Simulation summary

| formula | space group | case | method | remark | result |
|---|---|---|---|---|---|
| O vacancy in the near-interface region of a SiO$_{2}$/Si$_{3}$N$_{4}$ heterostructure | - | site in the amorphous SiO$_{2}$ film, 4.1 Å off interface 2, CN = 2 (Si) | DFT (r2SCAN) | one site in one model; not converged with the cell's size; the same calculation in HSE06 missed its lab check | thermodynamic charge-state transition energy (+2/+1) measured from the valence band top of amorphous Si$_{3}$N$_{4}$ 0.69 eV; thermodynamic charge-state transition energy (+1/-1) measured from the valence band top of amorphous Si$_{3}$N$_{4}$ 1.27 eV |
| bare molybdenum(110) versus amorphous SiO$_{2}$, OH coverage 4.1 nm⁻² | - | initial uptake of Mo(CO)6 after the inhibitor 1-hexyne (100 Pa; a full layer wherever it stays), gas-phase precursor at a pressure of 10 Pa | transition-state theory on optB88-vdW//r2SCAN+rVV10 (no better than guessing on published processes) | r2SCAN+rVV10 missed its lab check on sticking probabilities; first steps on ideal surfaces, not a film's selectivity; one patch of a glass that a learned potential made; the slab has a lower form; this approach missed its lab check on selectivity; uptake on Mo(110) may be too low | orders of magnitude by which uptake on Mo(110) is faster than on SiO$_{2}$ at 150 °C -61.4; orders of magnitude by which uptake on Mo(110) is faster than on SiO$_{2}$ at 250 °C -50.3; orders of magnitude by which uptake on Mo(110) is faster than on SiO$_{2}$ at 350 °C -42.7 |
| adlayer of atomic F on Si-terminated MnP-type RhSi(011) (axes b < a < c) | - | 1.58 nm² surface supercell | r2SCAN+rVV10//rev-vdW-DF2 | not checked against measurements; the surface itself rearranges; at best metastable in rev-vdW-DF2; lies above a mixture of thinner and denser layers in rev-vdW-DF2; may be far too high, as forms that rebuild the surface were set aside | average formation energy per adsorbate with respect to F$_{2}$ gas, 13.9 adsorbates/nm² -3.71 eV; average formation energy per adsorbate with respect to F$_{2}$ gas, 15.2 adsorbates/nm² -3.64 eV |
| NiAl | Pm-3m | Ar migration by the interstitial mechanism, under 1 bar of Ar, as if the solution stayed dilute and no compound formed | r2SCAN+rVV10 + harmonic transition-state theory on rescaled r2SCAN geometries and vibrations | not checked against measurements; the small cell strains the interstitial, raising its energy; the small cell strains the saddle, raising its energy | log10 permeability in atoms/(m·s) at 100 °C -145.1; log10 permeability in atoms/(m·s) at 400 °C -73.5; log10 permeability in atoms/(m·s) at 800 °C -40.3 |